Sn2La6Te3S (space group P-1, triclinic), K substituting for La (next to 2 S, 1 Sn and 3 Te), 1 out of 18 / GGA-PBEsol / average DOS within approximately ±0.4 eV of the Fermi level: 0.404 states/eV per atom
Heusler TiCo2Al (space group Fm-3m), Si substituting for Al, 1 in 8 / PET-OMat-S (machine-learned potential) / energy of substitution: -0.33 eV
AlAgAu14 (space group P4/mmm, tetragonal), neutral Ag on the Au site (site 4 of 5), 32-atom supercell, referenced to the pure elements / GGA-PBEsol / energy of formation: -0.03 eV
Zn4STe3(100) surface (space group I-42m, tetragonal), thickness t = 11.8 Å / PBEsol+D3 (remark: doubtful: it includes the strain energy of another functional's geometry) / γ_surf: 0.88 J/m^2
TaHfMoZrC2N2 (space group C2/m, monoclinic) / r²SCAN+rVV10 / average DOS within approximately ±0.4 eV of the Fermi level: 0.315 states/eV per atom
NiV3O8 (space group C2, monoclinic), neutral H interstitial defect, cell size N_atoms = 24 / HSE12s / M_tot per cell: 7 μ_B / max. atomic spin moment ms: 1.754 μ_B
Y3Ir2Pd (space group C2/m), Pt substituting for Pd, 1 in 4 / r²SCAN / average DOS within approximately ±0.4 eV of the Fermi level: 0.415 states/eV per atom
MnPt2Zn8 (space group Immm), (010) surface, 10.5 Å film / PET-OMat-S (machine-learned potential) (remark: not the ground state) / γ_surf: 0.81 J/m^2
CsCl-type CoSi (space group Pm-3m, cubic) / PBEsol+DMFT / largest screened d-shell local moment in the paramagnetic phase: 0.262 μ_B / largest instantaneous d-shell magnetic moment: 1.315 μ_B
TiTaCr4 (space group F-43m), Mn substituting for Ti, 1 in 4 / GGA-PBEsol / average DOS within approximately ±0.4 eV of the Fermi level: 0.815 states/eV per atom / spin polarization near the Fermi level: 13.22 % / M_tot per cell: 3.882 μ_B / max. atomic spin moment ms: 2.896 μ_B
BeCs4P2 (space group R-3m, rhombohedral) / vdW-DF3-opt1 / cell volume per atom: 38.3 A^3/atom
Ti2WSiC4 (space group Pm, monoclinic), Ge substituting for C (next to 1 Si, 2 Ti and 1 W), 1 out of 16 / HSE / average DOS within approximately ±0.4 eV of the Fermi level: 0.216 states/eV per atom
Rb3Lu2ScPo6 (space group C2/m) / GGA-PBEsol (remark: doubtful: it relaxed to a cell whose proportions differ from the given one's by over 8%) / cell volume per atom: 36.8 A^3/atom
TiTaPt2Al4 (space group Pmm2) / r²SCAN / a-axis length: 3.917 Å / cell parameter along the b axis: 3.858 Å / cell parameter along the c axis: 8.290 Å / mass density: 9.636 g/cm³ / ⟨dNN⟩: 2.746 Å / average bond length from Ta to its 12 closest atoms: 2.805 Å
In3P2As (space group C2), (100) surface, 12.6 Å film / r²SCAN / VBM depth below vacuum: 5.28 eV
Al3CuCoRhHf3 (space group P-6, hexagonal), neutral Co on the Al site, cell size N_atoms = 27 / r²SCAN / average DOS within approximately ±0.4 eV of the Fermi level: 0.431 states/eV per atom / spin polarization near the Fermi level: -0.35 % / max. atomic spin moment ms: 1.696 μ_B
Ag6ZnSn2 (space group Immm), (110) surface, 11.4 Å film / HSE (remark: doubtful: it includes the strain energy of another functional's geometry) / γ_surf: 0.40 J/m^2
AlIn5P3Sb3 (space group Cm, monoclinic) / HSE / calculated maximum bandgap in the neighbourhood of the Fermi energy: 0.562 eV / calculated energy gap between occupied and unoccupied states: 0.562 eV
SnV6Ge (space group Pm-3, cubic), Sb substituting for Sn, 1 out of 4 / DFT-LDA (remark: doubtful: it includes the strain energy of another functional's geometry) / energy of substitution: -0.64 eV
orthorhombic GeSe, Nb substituting for Ge, doped with 6.25% niobium / r²SCAN+rVV10 / a-axis length: 10.98 Å / cell parameter along the b axis: 3.801 Å / cell parameter along the c axis: 4.464 Å / average distance from the dopant site to its 3 nearest neighbors: 2.649 Å / atomic volume change ΔΩ/Ω0: -1.524 %
NiPdGe(10-10) surface (space group P-62m, hexagonal), thickness t = 5.4 Å / HSE12s / average DOS within approximately ±0.2 eV of the Fermi level: 0.304 states/eV per atom
H3GaNF3 (space group Aem2, orthorhombic) / r²SCAN+D3(BJ) (remark: doubtful: it includes the strain energy of another functional's geometry) / formation enthalpy: -1.74 eV/atom
V3NbTa4C8 (space group Pmm2, orthorhombic), B substituting for C (site 4 of 6), 1 out of 16 / r²SCAN / average DOS within approximately ±0.4 eV of the Fermi level: 0.402 states/eV per atom
GaIrZr4 (space group P4/mcc, tetragonal) / r²SCAN / average DOS within approximately ±0.4 eV of the Fermi level: 1.132 states/eV per atom